compound  space group  case  functional  remark  result  observed
HfTiO4 (hafnium titanate)  No. 13  Bi_Ti, dopant: Bi, 25%  PBE0  doubtful  calculated widest gap near the Fermi level 1.675 eV  HfTiO4 (orthorhombic, Pbcn): optical gap 3.42 eV (nanostructure, nanocrystalline sputtered film, allowed indirect transition, optical transmission)
NaH  Fm-3m  (001) surface, 7.2 Å film  r²SCAN  -  surface energy 0.3 J/m²  -
Ru3Co2NiAl6  No. 164  (10-10) facet, thickness t = 10.7 Å  PBEsol  -  net magnetic moment 0.1 μB per atom  -
PdNi  No. 166  (11-20) facet, thickness t = 8.0 Å  PBEsol  -  density of states within about 0.2 eV of the Fermi level 1.653 states/eV per atom; spin polarisation near the Fermi level -78.36 %; largest spin moment on one atom 0.907 μB  -
brucite-type H2ZnO2  -  freestanding sheet, 1 monolayer  r2SCAN+D3(BJ)  -  calculated band gap 2.9 eV  -
TiCd  No. 129  -  PW91  -  density of states within about 0.2 eV of the Fermi level 0.620 states/eV per atom; mean Fermi velocity 3.576 10⁵ m/s  -
Sc2TaNbRu4Si4  No. 6  -  PBE  -  formation energy -0.8 eV per atom  -
tetragonal lanthanum orthovanadate  No. 141  (110) facet, thickness t = 10.5 Å  LDA  -  calculated smallest direct gap 2.763 eV  -